First-principles data

compound  space group  system  method  remark  result
Ti4NbCo5  P4/mmm  -2.4% biaxial strain in the (100) plane, other dimensions held  GGA-PBEsol  doubtful  density of states within about 0.2 eV of the Fermi level 1.164 states/eV per atom; largest spin moment on one atom 0.000 μB; energy relative to the unstrained cell 21.80 meV/atom; spin polarisation near the Fermi level 11.13 %
tantalum(IV) sulfide (TaS2)  R-3m  -1% [11-20] uniaxial strain  HSE03  -  computed band gap 0.00 eV